We ran RPBE ΔSCF on r2SCAN+rVV10 geometries on a surface Ta atom (bonded to 5 N, and to Cl of the adsorbate; 0.7 Å below the adsorbate-free surface's top heavy atom) beside intact adsorbed SiMe3Cl on bare, distorted (100) surface of cubic TaN (surface coverage 0.65 nm⁻²) (remark: its lab check passed, but had no case like this; the thin slab distorts; the surface is metastable, as it has a lower form; the slab is probably too thin, so it may be 0.4 eV off; its calibration, in a metal, may not carry over; at best metastable, as a reacted form is lower) and found that its Fermi-referenced Ta 4f7/2 XPS binding energy calibrated to a single measured peak is 23.84 eV.